- gaseous SiH2Cl2, name: dichlorosilane (DCS): binary-encounter-Bethe (BEB) theory on Hartree-Fock orbitals with an ωB97M-V threshold (remark: not checked against measurements) E(σ_max) for electron-impact ionization 69 eV
- gaseous SFCl, name: chlorofluorosulfur: binary-encounter-Bethe (BEB) theory on Hartree-Fock orbitals with an ωB97M-V threshold (remark: not checked against measurements) E(σ_max) for electron-impact ionization 80 eV
- gaseous Si2H5(NiPr2), name: (diisopropylamino)disilane: binary-encounter-Bethe (BEB) theory on Hartree-Fock orbitals with an ωB97M-V threshold (remark: not checked against measurements) E(σ_max) for electron-impact ionization 72 eV
- gaseous CF3Cl, name: chlorotrifluoromethane: binary-encounter-Bethe (BEB) theory on Hartree-Fock orbitals with an ωB97M-V threshold (remark: not checked against measurements) E(σ_max) for electron-impact ionization 104 eV